Calculated properties

| Compound | Symmetry | System | Functional | Remark | Top optical phonon [cm⁻¹] |
|---|---|---|---|---|---|
| W2AuPd3 | Pmm2 | - | DFT (PBEsol) | without LO-TO splitting | 219 |
| YAgF4 | P4/mmm | - | DFT (PBEsol) | without LO-TO splitting | 414 |
| In5GaP5As | P3m1 | - | MACE-MPA-0 (machine-learned potential) | without LO-TO splitting | 334 |
| NaSbSe2 | R-3m | +1.5% biaxial strain in the (11-20) plane, other dimensions held | r2SCAN meta-GGA | without LO-TO splitting | 188 |
| 2H-WTe2 | P63/mmc | -1.6% uniaxial strain along [0001] | vdW-DF-cx | without LO-TO splitting | 247 |
| Mg<sub>2</sub>AgAlSe<sub>4</sub> | I-42m | - | DFT (PBEsol) | without LO-TO splitting | 350 |
| LaNiZnGa<sub>2</sub> | I-4m2 | - | HSE06 hybrid DFT | without LO-TO splitting | 230 |
| MgSc<sub>2</sub>Pd<sub>3</sub> | P4/mmm | - | r2SCAN meta-GGA | without LO-TO splitting | 281 |
| Sc4O | Pm-3m | - | HSE06 hybrid DFT | without LO-TO splitting | 296 |
| Co4NiPtGa6 | I4/mmm | at 10 GPa | r2SCAN meta-GGA | without LO-TO splitting | 316 |
| ZrHfNiSi3 | Amm2 | - | DFT (PBEsol) | without LO-TO splitting | 377 |
| ZrV<sub>3</sub>C<sub>4</sub> | Pm-3m | - | PET-OMAD-S (machine-learned potential) | without LO-TO splitting | 797 |
| Ni2Ga2Al | P-3m1 | +1% biaxial strain in the (0001) plane | HSE12 | without LO-TO splitting | 339 |
| ZrTiPbN<sub>2</sub> | Cmcm | - | SevenNet-l3i5 (machine-learned potential) | doubtful: it relaxed to a cell whose proportions differ from the given one's by over 8%; without LO-TO splitting | 671 |
| Ba<sub>2</sub>SrSc | P4mm | - | DFT (PBEsol) | without LO-TO splitting | 149 |
| SrZrP<sub>2</sub>O<sub>8</sub> | P-3m1 | - | HSE06 hybrid DFT | without LO-TO splitting | 1234 |